Formula	Symmetry	System	Method	Surface formation energy [J m-2]
MnCo5Pt4	Cmcm	(001) surface	DFT (r2SCAN)	1.78